DFT results

YSn3 on GaN(000-1) by r²SCAN with HSE06 band edges (remark: this method failed its lab check) -> n-type SBH -0.02 eV, p-type SBH 3.18 eV